Calculated properties

La/Mo co-substituted HfO<sub>2</sub> (monoclinic, P21/c) with cation fractions of 12.5% and 6.25%, respectively, stress-free, Hf<sub>26</sub>La<sub>4</sub>Mo<sub>2</sub>O<sub>64</sub> SQS supercell, one configuration
functional: hybrid DFT (HSE06)
remark: not checked against measurements; the monoclinic phase is strongly distorted
computed band gap E<sub>g</sub> (counting any defect levels): 3.49 eV

polar orthorhombic (Pca21) ZrO<sub>2</sub> with Al on 6.25% of the cation sites and H on 3.12% of the anion sites, σ = 0, Zr<sub>30</sub>Al<sub>2</sub>O<sub>62</sub>H<sub>2</sub> SQS (one configuration), homogeneous P reversal through Pbcm, O anions traversing the metal planes
functional: HSE06 on r²SCAN+rVV10 geometries
computed band gap E<sub>g</sub> (at the transition state): 5.46 eV

polar orthorhombic Hf<sub>0.5</sub>Zr<sub>0.5</sub>O<sub>2</sub> with Ti substituting for 12.5% of the cations, Hf<sub>14</sub>Zr<sub>14</sub>Ti<sub>4</sub>O<sub>64</sub> SQS (one configuration), (001) film strained biaxially by -2%, collective polarization reversal with role reversal of polar and spacer layers
functional: HSE06 on r²SCAN+rVV10 geometries
computed band gap E<sub>g</sub> (at the transition state): 4.69 eV

La,V:HfO<sub>2</sub>, orthorhombic Pbcn, 6.25% La + 6.25% V on cation sites, stress-free, Hf<sub>28</sub>La<sub>2</sub>V<sub>2</sub>O<sub>64</sub> SQS supercell, one configuration
functional: HSE06 on r²SCAN+rVV10 geometries
remark: not checked against measurements
computed band gap E<sub>g</sub> (counting any defect levels): 3.66 eV

antipolar orthorhombic (Pbca) ZrO2 with La on 6.25% of the cation sites and compensating vacancies on 1.56% of the O sites, clamped to the polar phase's (001) plane at +1% biaxial strain, in its own lowest orientation, one quasi-random Zr30La2O63 cell
functional: HSE06 on r²SCAN+rVV10 geometries
remark: not checked against measurements
computed band gap E<sub>g</sub> (counting any defect levels): 5.05 eV

antipolar o-ZrO<sub>2</sub> (001) film (Pbca, freestanding, 2 cation layers thick), bare slab, Miller indices for a 10.1 × 5.3 × 5.1 Å cell
functional: r²SCAN+rVV10
remark: not checked against measurements; the film left that phase as it relaxed, and what it became depends on the search; the k-mesh can miss a band edge
computed band gap E<sub>g</sub> (counting any surface states): 4.98 eV

charge-compensated Ba-doped tetragonal Hf<sub>0.5</sub>Zr<sub>0.5</sub>O<sub>2</sub> (P42/nmc) with Ba on 6.25% of cation sites and vacancies on 3.12% of O sites, coherent with the (111) plane of the polar phase at +2% biaxial strain, in its own most stable orientation, one SQS supercell (Hf<sub>15</sub>Zr<sub>15</sub>Ba<sub>2</sub>O<sub>62</sub>)
functional: r²SCAN+rVV10
remark: not checked against measurements; the tetragonal cell is distorted, and is tetragonal only on average
computed band gap E<sub>g</sub> (counting any defect levels): 4.18 eV

monolayer GaSe-type AlSe on a polar monolayer of CuInP2Se6, √3×√3 on 1×1 cells, rotated by 30°, the polar layer strained to fit, the polar layer's dipole away from GaSe-type AlSe, which lies on its side without the Cu
functional: HSE06 on r²SCAN+rVV10 geometries
remark: not checked against measurements
computed band gap E<sub>g</sub>: 1.78 eV

Y-doped m-HfO<sub>2</sub> (P21/c), 12.5 cat% Y, with 3.12% compensating O vacancies, coherent with the (001) plane of the polar phase at +2% biaxial strain, in its own most stable orientation, one SQS supercell (Hf<sub>28</sub>Y<sub>4</sub>O<sub>62</sub>)
functional: HSE06 on r²SCAN+rVV10 geometries
remark: not checked against measurements
computed band gap E<sub>g</sub> (counting any defect levels): 5.28 eV

wurtzite GaN with Ca on 16.7% of the cation sites and Zr on 16.7% of the cation sites, (0001) film at 0% biaxial strain, one quasi-random Ga32Ca8Zr8N48 cell, lowest unconstrained path found for polarization reversal in 48 formula units
functional: HSE06 on r²SCAN+rVV10 geometries
computed band gap E<sub>g</sub> (at the transition state): 2.78 eV

polar orthorhombic ZrO<sub>2</sub> with Ce substituting for 6.25% of the cations, (001) thin film, in-plane biaxial strain +3%, one Zr<sub>30</sub>Ce<sub>2</sub>O<sub>64</sub> quasirandom supercell, homogeneous ferroelectric switching along the Pbcm path in which O²⁻ penetrates the cation planes
functional: HSE06 on r²SCAN+rVV10 geometries
computed band gap E<sub>g</sub> (at the transition state): 3.34 eV

perovskite BaZrO<sub>3</sub> with 1 substitutional Ga_Zr and 1 interstitial H in 8 formula units, most stable configuration found, stress-free, Pm symmetry
functional: r²SCAN+rVV10
remark: not checked against measurements; its symmetry isn't settled
computed band gap E<sub>g</sub>: 3.67 eV

a bilayer of WSiGeN4 (N-Si-N-W-N-Ge-N from the bottom) on WSiGeN4 (N-Ge-N-W-N-Si-N from the bottom) in AbBcBbA BaAcAaB stacking, sites lettered from the bottom, anions in capitals
functional: HSE06 on r²SCAN+rVV10 geometries
remark: not checked against measurements
computed band gap E<sub>g</sub>: 2.17 eV

monolayer HfSe2 on a polar monolayer of α-In2Se3-type In2Te3, 2×2 on √3×√3 cells, rotated by 30°, the polar layer strained to fit, the polar layer's dipole away from HfSe2, which lies on its sixfold side
functional: HSE06 on r²SCAN+rVV10 geometries
remark: not checked against measurements
computed band gap E<sub>g</sub>: 1.18 eV

Ca,W-codoped polar orthorhombic ZrO<sub>2</sub> (Pca2₁) with 6.25% Ca and 6.25% W on the cation sites, zero stress, single Zr<sub>28</sub>Ca<sub>2</sub>W<sub>2</sub>O<sub>64</sub> SQS, homogeneous polarization switching via the tetragonal phase
functional: HSE06 on r²SCAN+rVV10 geometries
computed band gap E<sub>g</sub> (at the transition state): 4.24 eV

polar orthorhombic (space group No. 29) Hf<sub>0.5</sub>Zr<sub>0.5</sub>O<sub>2</sub> with Sr on 3.12% of cation sites, compensating V_O on 1.56% and uncompensated V_O on 1.56% of O sites, stress-free, Zr<sub>16</sub>Hf<sub>15</sub>SrO<sub>62</sub> SQS supercell, one configuration
functional: hybrid DFT (HSE06)
remark: not checked against measurements
computed band gap E<sub>g</sub> (counting any defect levels): 2.30 eV